| Compound | Space group | Case | Functional | Formation energy [eV per atom] | expt. |
|---|---|---|---|---|---|
| AlMg₃O₂ | P6₃/mmc, No. 194 | - | r2SCAN | -1.86 | - |
| HgGeS | P2₁/m, No. 11 | - | r2SCAN+rVV10 | -0.12 | - |
| RbAsP2O7 | P-1 | - | r2SCAN | -2.12 | - |
| CaSi₇As₂ | P-4m2, No. 115 | - | r2SCAN | -0.21 | - |
| Tb2Pd2O7 | Fd-3m | - | HSE06 | -1.94 | - |
| aluminum monosulfide | Pnnm, No. 58 | - | r2SCAN | -0.97 | - |
| CrAcO₃ | Pm-3m, No. 221 | - | PBEsol | -2.85 | - |
| dysprosium aluminate | Pnma, No. 62 | - | r2SCAN | -3.67 | formation enthalpy -1794.6 kJ/mol (perovskite, 298 K) |
| GaSmS₃ | Pnma, No. 62 | - | r2SCAN | -1.55 | - |
| BaY2ReN5 | I4/mcm | - | HSEsol | -1.08 | - |
| Mo₆HgS₈ | R-3, No. 148 | - | r2SCAN | -0.74 | - |
| NaSiAsTe | Pca21 | - | r2SCAN | -0.49 | - |
| Ti4Ir3 | C2/m | - | PBEsol | -0.77 | - |
| GaGe | Cmcm, No. 63 | - | r2SCAN | 0.21 | - |
| RaThHg2Pb2 | P-6m2 | - | PBEsol | -0.41 | - |
| Mo₂NbC₂ | Cmcm, No. 63 | - | PBEsol | -0.22 | - |
| SrSn2Sb2 | R-3m | - | r2SCAN+rVV10 | -0.51 | - |
| Zn₂CuSr | Cmcm, No. 63 | - | r2SCAN | -0.21 | - |
| CaMg2Si4As6 | P312 | - | PBEsol | -0.30 | - |
| Li2HgSiSe4 | P-42m | - | r2SCAN+rVV10 | -0.80 | - |
| scandium monoselenide | P-6m2, No. 187 | - | r2SCAN | -1.77 | - |
| bismuth indate | R3c, No. 161 | - | r2SCANh | -1.51 | - |
| RuP | Pnma | no spin | r2SCAN | -0.62 | - |
| Ta2V3Ge | R-3m | - | r2SCAN | -0.27 | - |
| Cd2Sn2AsP3 | C2 | - | r2SCAN+rVV10 | -0.17 | - |
| NbTiCa₂O₆ | P2₁/c, No. 14 | - | r2SCAN | -3.27 | - |
| Li2Zn3SnN4 | I-42m | - | HSE06 | -0.11 | - |
| SnGe2O6 | P-31m | - | r2SCAN | -1.81 | - |
| AlCuLa₂O₆ | R-3, No. 148 | - | r2SCANh | -2.92 | - |
| half-Heusler lanthanum platinum bismuthide | - | - | r2SCAN | -1.17 | - |
| Mn3Fe4Co8Ge | Pm-3m | - | r2SCAN | -0.21 | - |
| Sn₇Pt₂Bi₂Er₉SmGe₃O₄₂ | P-3m1, No. 164 | - | r2SCAN | -2.55 | - |